{"formula": "isolated Nb atom on a single WS₂ layer", "xc": "r²SCAN+rVV10", "remark": "this method missed its lab check on barriers; the adatom is metastable, as it's lower once it enters or rearranges the surface", "activation energy for adatom hopping along the easiest direction [eV]": 0.579}
{"formula": "Bi/Cu(100) (single adatom)", "xc": "r²SCAN+rVV10", "remark": "this method missed its lab check on barriers", "activation energy for adatom hopping along the easiest direction [eV]": 0.552, "E_a for exchange with a surface atom [eV]": 1.046}
{"formula": "Bi/Pt(111) (single adatom)", "xc": "r²SCAN+rVV10", "remark": "this method missed its lab check on barriers; the program warned about an electronic state", "activation energy for adatom hopping along the easiest direction [eV]": 0.235}
{"formula": "lone B ad-atom directly on RuAl(110), with no layer in between", "xc": "RPBE", "remark": "the same calculation in r2SCAN+rVV10 missed its lab check on barriers", "activation energy for adatom hopping along the easiest direction [eV]": 1.656}
{"formula": "a single Au adatom on Rh(110)", "xc": "RPBE", "remark": "the same calculation in r2SCAN+rVV10 missed its lab check on barriers", "activation energy for adatom hopping along the easiest direction [eV]": 0.440, "E_a for hopping along the second-fastest diffusion direction [eV]": 0.771, "E_a for exchange with a surface atom [eV]": 0.948}
{"formula": "single Zr atom adsorbed on Ru(0001) with a monolayer of H in the fcc hollow sites", "xc": "rev-vdW-DF2", "remark": "the same calculation in r2SCAN+rVV10 missed its lab check on barriers; it may sink or react before it hops", "activation energy for adatom hopping along the easiest direction [eV]": 0.576}
{"formula": "Hf/Al(110) (single adatom)", "xc": "RPBE", "remark": "the same calculation in r2SCAN+rVV10 missed its lab check on barriers; the adatom is metastable, as it's lower once it enters or rearranges the surface; it may sink or react before it hops", "activation energy for adatom hopping along the easiest direction [eV]": 1.886}
{"formula": "single Al adatom on Si(100)-(2×1), with one OH and one H on each dimer, and every OH on the same side of the row", "xc": "PBEsol", "remark": "the same calculation in r2SCAN+rVV10 missed its lab check on barriers; the adatom is only metastable, as it can react with the surface; the search for paths was incomplete", "activation energy for adatom hopping along the easiest direction [eV]": 0.412, "E_a for hopping along the second-fastest diffusion direction [eV]": 0.826}